First-principles data

At the r2SCAN+rVV10 level, the band of the antisymmetric P-H stretch of PH2 bonded to Si (one mode per cell) at the reacting site after the step PH3(g) → PH2* + H* (at two neighbouring top atoms (bare Si and bare Si)) on otherwise H-covered Si(111) (1.2 nm² cell) (remark: the product may have lower forms) shows a harmonic frequency of 2373 cm-1, a ν_anh (Morse estimate) of 2282 cm-1 and a harmonic wavenumber ν̃ of the deuterated analogue (D instead of H) of 1706 cm-1.